Calculated properties

According to rev-vdW-DF2, CCHC adsorbed on Ir(111) precovered with 5.8 O per nm² (1.03 nm² cell) has a shortest C–Ir bond length between adsorbate and surface of 1.96 Å, a d_C–C of the adsorbed species of 1.46 Å and an intra-adsorbate C–H bond length of 1.09 Å.